Formula, Symmetry, Theory, Result
La6CoIn2Ga, R-3, r2SCAN, Co NQCC (absolute value) 5.62 MHz; highest NQR transition frequency for Co 1.11 MHz; electric field gradient Vzz at In 6.73 ×10²¹ V/m²; η of the EFG at In 0.02; In NQCC (absolute value) 126 MHz; highest NQR transition frequency for In 20.9 MHz
Rb2ZnSnSe4, I-42m, r²SCAN+rVV10, Zn NQCC (absolute value) 4.98 MHz; highest NQR transition frequency for Zn 1.49 MHz; electric field gradient Vzz at Sn -4.13 ×10²¹ V/m²; η of the EFG at Sn 0.00; electric field gradient Vzz at Se 29.4 ×10²¹ V/m²; η of the EFG at Se 0.61
CoAlO3, R-3, r²SCAN+U, Al NQCC (absolute value) 2.56 MHz; highest NQR transition frequency for Al 0.767 MHz; electric field gradient Vzz at O -6.64 ×10²¹ V/m²; η of the EFG at O 0.09; O NQCC (absolute value) 4.11 MHz; highest NQR transition frequency for O 1.23 MHz
wurtz-stannite Cu2MnSiSe4, -, r2SCAN, Mn NQCC (absolute value) 12.8 MHz; highest NQR transition frequency for Mn 3.83 MHz; electric field gradient Vzz at Si 0.27 ×10²¹ V/m²; η of the EFG at Si 0.33
Rb2KInF6, I4/m, r2SCAN, K NQCC (absolute value) 0.212 MHz; highest NQR transition frequency for K 0.106 MHz; electric field gradient Vzz at In 0.77 ×10²¹ V/m²; η of the EFG at In 0.00; In NQCC (absolute value) 14.4 MHz; highest NQR transition frequency for In 2.40 MHz
KMnNpSe3, P21/m, r²SCAN+rVV10, Mn NQCC (absolute value) 18.9 MHz; highest NQR transition frequency for Mn 5.27 MHz
MnHBr4, P-1, r²SCAN+U+rVV10, H NQCC (absolute value) 0.084 MHz; highest NQR transition frequency for H 0.063 MHz
IrSCl, P3m1, r²SCAN+rVV10, Cl NQCC (absolute value) 8.33 MHz; highest NQR transition frequency for Cl 4.16 MHz
RbNa2NbO4, I-42m, r2SCAN, Na NQCC (absolute value) 4.94 MHz; highest NQR transition frequency for Na 2.47 MHz; electric field gradient Vzz at Nb -0.51 ×10²¹ V/m²; η of the EFG at Nb 0.00; Nb NQCC (absolute value) 3.98 MHz; highest NQR transition frequency for Nb 0.664 MHz
Mg4NiGa, C2/c, r2SCAN, Ga NQCC (absolute value) 14.1 MHz; highest NQR transition frequency for Ga 7.42 MHz
K4LiNp3O12, I4/mmm, r²SCAN+U, Li NQCC (absolute value) 0.022 MHz; highest NQR transition frequency for Li 0.011 MHz
Ca2NiRh4B4, Fmmm, r2SCAN, Ni NQCC (absolute value) 8.00 MHz; highest NQR transition frequency for Ni 4.09 MHz; electric field gradient Vzz at B 0.77 ×10²¹ V/m²; η of the EFG at B 0.64; B NQCC (absolute value) 0.752 MHz; highest NQR transition frequency for B 0.401 MHz
C11H6ClN4O3Re, P-1, r²SCAN+rVV10, Cl NQCC (absolute value) 26.7 MHz; highest NQR transition frequency for Cl 13.4 MHz
Sr2Ag2AsP, P-6m2, r2SCAN, As NQCC (absolute value) 55.3 MHz; highest NQR transition frequency for As 27.7 MHz; electric field gradient Vzz at P -4.23 ×10²¹ V/m²; η of the EFG at P 0.00
HfCoIn, Cmcm, r2SCAN, Co NQCC (absolute value) 83.1 MHz; highest NQR transition frequency for Co 17.7 MHz; electric field gradient Vzz at In -14.9 ×10²¹ V/m²; η of the EFG at In 0.71; In NQCC (absolute value) 277 MHz; highest NQR transition frequency for In 44.3 MHz
La2PtAl3, R-3m, r2SCAN, Al NQCC (absolute value) 4.73 MHz; highest NQR transition frequency for Al 1.42 MHz
KNaTeCl6, P312, r²SCAN+rVV10, Cl NQCC (absolute value) 33.4 MHz; highest NQR transition frequency for Cl 16.8 MHz
Ti2MnPt, P4/mmm, r2SCAN, Mn NQCC (absolute value) 12.0 MHz; highest NQR transition frequency for Mn 3.59 MHz
BaCaMg2Au4, R-3m, r2SCAN, Ca NQCC (absolute value) 1.55 MHz; highest NQR transition frequency for Ca 0.332 MHz; electric field gradient Vzz at Mg 2.50 ×10²¹ V/m²; η of the EFG at Mg 0.00; Mg NQCC (absolute value) 12.0 MHz; highest NQR transition frequency for Mg 3.61 MHz
CsRbHBr3, Cmcm, r²SCAN+rVV10, Rb NQCC (absolute value) 20.5 MHz; highest NQR transition frequency for Rb 10.4 MHz; electric field gradient Vzz at H 0.44 ×10²¹ V/m²; η of the EFG at H 0.05; H NQCC (absolute value) 0.031 MHz; highest NQR transition frequency for H 0.023 MHz
ScTiAg4Al2, P4/mmm, r2SCAN, Ti NQCC (absolute value) 0.444 MHz; highest NQR transition frequency for Ti 0.095 MHz; electric field gradient Vzz at Ag -0.95 ×10²¹ V/m²; η of the EFG at Ag 0.82
Zr2MnNi9, P4/mmm, r2SCAN, Mn NQCC (absolute value) 2.83 MHz; highest NQR transition frequency for Mn 0.848 MHz
BaIrGa, P63/mmc, r2SCAN, Ga NQCC (absolute value) 52.0 MHz; highest NQR transition frequency for Ga 26.0 MHz
Y4GaAlO, Cmcm, r2SCAN, Al NQCC (absolute value) 2.61 MHz; highest NQR transition frequency for Al 0.775 MHz; electric field gradient Vzz at O 4.36 ×10²¹ V/m²; η of the EFG at O 0.01; O NQCC (absolute value) 2.70 MHz; highest NQR transition frequency for O 0.809 MHz
clinopyroxene SrMnGe2O6, -, r²SCAN+U, Mn NQCC (absolute value) 10.2 MHz; highest NQR transition frequency for Mn 2.74 MHz; electric field gradient Vzz at Ge -11.6 ×10²¹ V/m²; η of the EFG at Ge 0.62; Ge NQCC (absolute value) 55.2 MHz; highest NQR transition frequency for Ge 8.91 MHz
LaAg6Al2, P4/mmm, r2SCAN, Al NQCC (absolute value) 1.09 MHz; highest NQR transition frequency for Al 0.326 MHz
Sc2ZnSn, P4/mmm, r2SCAN, Zn NQCC (absolute value) 16.8 MHz; highest NQR transition frequency for Zn 5.04 MHz; electric field gradient Vzz at Sn -13.4 ×10²¹ V/m²; η of the EFG at Sn 0.00
Ba3Sr4(BO3)3F5, P63mc, r2SCAN, B NQCC (absolute value) 2.54 MHz; highest NQR transition frequency for B 1.27 MHz
AcCrMoO6, P312, r²SCAN+U, O NQCC (absolute value) 0.965 MHz; highest NQR transition frequency for O 0.268 MHz
C12H2Cl2N8O14, P21/c, r²SCAN+rVV10, Cl NQCC (absolute value) 77.4 MHz; highest NQR transition frequency for Cl 39.0 MHz
BaIrIn, P21/c, r2SCAN, In NQCC (absolute value) 529 MHz; highest NQR transition frequency for In 87.5 MHz
Ti2IrCu, Cmcm, r2SCAN, Cu NQCC (absolute value) 7.61 MHz; highest NQR transition frequency for Cu 3.84 MHz